Calculated properties

The etch step (*O)2SiF2 + HF(g) → (*O)SiF3 + *OH (HF breaking the Si-O back bond; once the site has reacted with 1 HF) on amorphous SiO$_2$ slab with an areal density of 4.1 OH per nm² (1.45 nm² cell, Si site starting with 1.57 and 1.57 Å bonds to F and 1.61 and 1.61 Å bonds to O) was studied in r²SCAN+rVV10 (remark: not checked against measurements; one patch of a glass that a learned potential made; one site of one small amorphous model; the surface is metastable, as it has a lower form), where its adsorption energy before reaction (negative if bound) equals -0.76 eV, its reaction energy (from the separated reactants to the product) equals -0.60 eV and its reaction energy (from the separated reactants to the product, at the best site found) equals -0.66 eV.
Within RPBE//rev-vdW-DF2, the reaction CH2C(CH)O* → CH2CO* + CH* on Ir(111) is found to have an activation barrier from the adsorbed reactant of 0.50 eV.